Computed values

Crystal  Case  Theory  Remark  Result
clean W(110)  reaction Hf(NEtMe)4 → C12H31HfN4* + H* (by C-H scission; Hf(NEtMe)4 = tetrakis(ethylmethylamido)hafnium) at a full inhibitor layer of aniline (bound by aniline → C6H6N* + ½ H2; 2.7 per nm²), less one molecule per cell,, in-plane cell area 1.48 nm², pressure of the gas 10 Pa  transition-state theory on rev-vdW-DF2//r2SCAN+rVV10  not checked against measurements; an unconfirmed saddle; assumes that the H is carried off; with estimated vibrations  log10 of the net rate per site in s⁻¹, ignoring competing reactions (150 °C) 0.2; log10 of the net rate per site in s⁻¹, ignoring competing reactions (250 °C) -1.2; log10 of the net rate per site in s⁻¹, ignoring competing reactions (350 °C) -2.2
amorphous HfO2 with 6.7 OH per nm²  reaction O-H* + ZnEt2 → O-ZnEt* + C2H6 (ZnEt2 = diethylzinc) at a full inhibitor layer of butanethiol (bound by BuSH + OH* → C4H9S* + H2O; 3.3 per nm²), 1.19 nm² cell, gas at 10 Pa  transition-state theory on r2SCAN+rVV10  not checked against measurements; one patch of a glass that a learned potential made; with estimated vibrations  Arrhenius activation energy of the reaction from the adsorbed state (250 °C) 0.39 eV; log10 of the prefactor of the reaction from the adsorbed state in s⁻¹ (250 °C) 13.2; log10 of the rate constant of the reaction from the adsorbed state in s⁻¹ (250 °C) 9.5; log10 of the reverse rate constant in s⁻¹ (250 °C) -0.7; log10 of the reaction probability per collision (250 °C) -2.5
SiO2(101) (α-cristobalite, NH2 coverage 4.9 nm⁻²)  reaction N-H* + HfCp(NMe2)3 → N-Hf(C5H5)(NMe2)2* + HNMe2 (HfCp(NMe2)3 = (cyclopentadienyl)tris(dimethylamido)hafnium), surface cell area 1.63 nm²  optB88-vdW//r2SCAN+rVV10  not checked against measurements; the slab has a lower form; the surface is metastable, as it has a lower form  reaction energy (from the separated reactants to the adsorbed products) -0.99 eV; reaction energy (from the separated reactants to the separated products) -0.73 eV; reaction energy (from the separated reactants to the separated products, with the surface annealed) -0.86 eV; desorption energy of the gaseous product 0.26 eV
TiN(111) ending in a complete oxygen layer at the would-be nitrogen sites, with every third O atom bonded to H  reaction O-H* + CoCp(CO)2 → O-Co(CO)2* + CpH (CoCp(CO)2 = dicarbonyl(cyclopentadienyl)cobalt), surface cell area 0.93 nm²  rev-vdW-DF2//r2SCAN+rVV10  r2SCAN+rVV10 missed its lab check on barriers; a structure isn't fully relaxed; an approximate top, which may be no true saddle; its electronic state is in doubt; the path was followed in a higher electronic state  activation barrier (from the adsorbed state) 1.19 eV; transition-state energy (relative to the separated reactants) 0.35 eV